Simulation summary

At the r²SCAN+rVV10 level, the reaction Y-O-H* + ZrCl4 → Y-O-ZrCl3* + HCl (next cycle's ligand exchange; following O-H* + YCp3 → O-Y(C5H5)2* + CpH and then O-Y(C5H5)2* + H2O → O-Y(C5H5)(OH)* + CpH and then O-Y(C5H5)(OH)* + H2O → O-Y(OH)2* + CpH; the grafted Y is bonded to three O and one OH of the surface) on hydroxylated α-cristobalite SiO2(101) (single silanols, 4.9 OH/nm²) (1.63 nm² surface cell) (remark: a surface group had already gained or lost an atom, unlike in the equation; the starting fragment isn't quite the equation's) shows a H-Cl distance at the transition state (a bond that the reaction forms) of 1.67 Å, a Zr-O distance at the transition state (a bond that the reaction forms) of 1.94 Å, a O-H distance at the transition state (a bond that the reaction breaks) of 1.11 Å and a Zr-Cl distance at the transition state (a bond that the reaction breaks) of 3.82 Å.